When orthorhombic Cu2SnTe3 in Imm2 ((001) in-plane biaxial strain of -0.8%) is calculated with r2SCAN meta-GGA, the lowest optical phonon at the zone centre (negative if imaginary) is 47.40 cm⁻¹. We ran r2SCAN meta-GGA on tetragonal CaSc2AlO in P4/mmm and found that its volume is 18 Å³/atom. We ran DFT (PBEsol) on Cs2PbBr4 in C2/m (-1% biaxial strain in the (010) plane) (remark: without LO-TO splitting) and found that its highest zone-center phonon frequency is 127 cm-1. We ran rVV10 on α-KrF2 (P = 8 GPa) (remark: without LO-TO splitting) and found that its highest zone-center phonon frequency is 481 cm-1.